First-principles data

1. TiTa2Ge2 (P4/mbm): PET-MAD-S 1.6 (machine-learned potential) formation energy from the elements -0.46 eV/atom
2. CdSnO2 (Imma): r2SCAN+D3(BJ) formation energy from the elements -1.16 eV/atom
3. KSrGeO3F (P-6m2): SevenNet-0 (machine-learned potential) formation energy from the elements -2.22 eV/atom
4. KDyO2 (R-3m): DFT-r2SCAN formation energy from the elements -2.94 eV/atom